First-principles data

PET-OMAD-S (machine-learned potential) run on HfTiCSi [Pm, No. 6], (100) plane strained biaxially by +1% finished: mean atomic volume = 14 Å³/atom
PBEsol run on Mg3Pb3Se2Te4 [P3m1, No. 156] finished: electron band mass = 0.65 m_0